[RPBE ΔSCF on r2SCAN+rVV10 geometries] Ru(0001)-(2×2) with 0.25 ML of O in hcp sites, Br atom (bonded to Ti, and to Ru of the surface) of intact adsorbed TiBr4, coverage 0.99 per nm² (remark: not checked against measurements; partly dissociated, with a bond stretched by over 18%; at best metastable, as a reacted form is lower; a bond of the surface opens): core-level Br 3d5/2 binding-energy shift (relative to Br bonded to Ti in gaseous TiBr4, after adding the adsorbate-free surface's work function) = -2.13 eV